With GGA-PBEsol, we obtain for HgTe (P63/mmc) (at 1 GPa) (remark: doubtful) a mean Fermi velocity of 3.633 10⁵ m/s. Calculations on L1₂-ordered Pt3Ag (+1.5% uniaxial strain parallel to [111]) with M11-L yield a mean Fermi velocity of 4.371 10⁵ m/s. With r²SCAN, we obtain for AgZnIn2 (R-3m, no. 166) (remark: doubtful) a mean Fermi velocity of 9.817 10⁵ m/s. Calculations on TmCsTe2 (R-3m, no. 166) (at the lattice parameters of TmTlTe2) with GGA-PBEsol yield a mean Fermi velocity of 0.689 10⁵ m/s, a spin polarisation near the Fermi level of -83.90 % and a largest spin moment on one atom of 1.530 μB. Calculations on TiRh3 (Pm-3m, no. 221) (+3.6% equibiaxial strain in (110)) with MVS yield a mean Fermi velocity of 3.675 10⁵ m/s. With HSE, we obtain for SnZn3 (Pm-3m) (remark: doubtful) a mean Fermi velocity of 14.02 10⁵ m/s. Calculations on SrRuCuZn (R3m, no. 160) with r²SCAN (remark: doubtful) yield a mean Fermi velocity of 4.353 10⁵ m/s. With MS-PBEl, we obtain for HfN (P63/mmc, no. 194) (-0.75% uniaxial strain parallel to [0001]) (remark: doubtful) a mean Fermi velocity of 5.180 10⁵ m/s. With LDA, we obtain for S (Pm-3m) (remark: doubtful) a mean Fermi velocity of 15.19 10⁵ m/s. Calculations on B2 FeSi (-1.5% uniaxial deformation along [001], cell otherwise fixed) with r²SCAN (remark: doubtful) yield a mean Fermi velocity of 1.491 10⁵ m/s. Calculations on L12 VPd3 with GGA-PBEsol (remark: doubtful) yield a mean Fermi velocity of 2.122 10⁵ m/s. With LAK, we obtain for BaPdAs (P-6m2, no. 187) a mean Fermi velocity of 5.057 10⁵ m/s. Calculations on L12 Ni3Sn (+2.4% uniaxial deformation along [001], cell otherwise fixed) with LDA yield a mean Fermi velocity of 1.420 10⁵ m/s. Calculations on hcp Ru (P63/mmc, no. 194) with HSE (remark: doubtful) yield a mean Fermi velocity of 9.345 10⁵ m/s. Calculations on V2WFe (Fm-3m) with GGA-PBEsol (remark: doubtful) yield a mean Fermi velocity of 2.534 10⁵ m/s. Calculations on CuSbTe2 (Cmmm, no. 65) with HSE (remark: doubtful) yield a mean Fermi velocity of 8.909 10⁵ m/s.